1. ferroelectric orthorhombic (Pca2_1) Hf0.5Zr0.5O2(001) sandwiched between RhAl(110) electrodes under short-circuit conditions, 8 cation planes thick, ordered alloy, CsCl-type RhAl strained to fit the film, abrupt single-domain model, polarization counted from cubic fluorite, polarized from bottom to top, with one O vacancy in the outermost layer at the top interface, one per 79 Å², neutral cell, planes counted from the interface that the polarization points away from: r2SCAN+rVV10 (remark: not checked against measurements) change in band position relative to the Fermi level in cation plane 7 on introducing the defect -0.21 eV, change in band position relative to the Fermi level in cation plane 8 on introducing the defect -0.15 eV